Computed values

According to rev-vdW-DF2, the reaction Mo((CH3)3CN)2(N(CH3)2)2* → Mo((CH3)3CN)2(N(CH3)2)* + N(CH3)2* on Mo(110) precovered with 9.1 O per nm² (1.75 nm² cell) (remark: this method missed its lab check on clean surfaces' barriers; the saddle has no imaginary mode on a rigid slab) has an Ea,app (from the gas-phase reactant) of -2.71 eV and an ETS(covered) − ETS(clean), both relative to the gas phase of 1.26 eV. According to r2SCAN+rVV10//rev-vdW-DF2, the reaction Al(CH3CH(CH3)O)(CH3)2* → Al(CH3)2* + CH3CH(CH3)O* on Al-terminated Al3Ti(110) (remark: the same calculation in rev-vdW-DF2 missed its lab check; only an estimate, as no saddle converged; a reactant or product has no intact minimum) has an Ea,app (from the gas-phase reactant) of -1.52 eV.